Calculated properties

formula & symmetry & system & experiment & functional & remark & result \\
\hline
ZrS$_2$ & - & two-dimensional crystal & - & HSE06@PBE & - & ionization potential 7.02 eV \\
LiNbO2 & P63/mmc & (11-20) surface, 5.8 Å film & - & r2SCAN & - & E$_{vac}$ − E$_{CBM}$ 2.55 eV \\
rutile SnO$_2$ & - & (100) surface, 4.8 Å film & SnO2 (P42/mnm): electron affinity 4.3 eV & PBE & - & E$_{vac}$ − E$_{CBM}$ 6.27 eV \\
monoclinic Sn$_2$PbMg$_3$Se$_6$ & C2/m & - & - & PBE & doubtful & CBM effective mass 0.25 m0 \\